crystal; theory; remark; intrinsic activation energy of the surface step, from the adsorbed reactant [eV]; transition-state energy referenced to the vapour-phase reactant [eV]
H2O(ads) → OH(ads) + H(ads) on the Ru(10-15) surface; rev-vdW-DF2; this method missed its lab check; 0.50; -0.34
the reaction CH2NH* → CH2N* + H* on Mo(110); RPBE//rev-vdW-DF2; -; 0.96; -0.81